Calculated properties

r2SCAN meta-GGA predicts that the Au_Si defect in zincblende GeSi (ordered structure, +1 charge state) (remark: rough, as its electronic state depends on the k-points; sensitive to a small gap between the defect's levels) has an on-site force constant of Au along the softest direction of 7.1 eV/Å², an Au self-force constant in the principal direction of intermediate stiffness of 7.1 eV/Å² and a maximum principal value of the onsite force-constant tensor Φii of the gold atom of 12.4 eV/Å². rev-vdW-DF2//r2SCAN+rVV10 gives the etch step (*Ge)2GeF2 + HCl(g) → (*Ge)GeClF2 + *GeH (HCl breaking the Ge-Ge back bond; once the site has reacted with 1 F2) on Ge(100)-(2×1), with one F on each dimer atom (1.28 nm² cell) (remark: r2SCAN+rVV10 missed its lab check on barriers) an E(TS) − E(adsorbed reactants) of 1.45 eV, a transition-state energy relative to the separated reactants of 1.19 eV, a reverse barrier height of 1.24 eV and an overall activation barrier ΔE‡ (largest uphill difference between any state and a subsequent one) of 1.45 eV.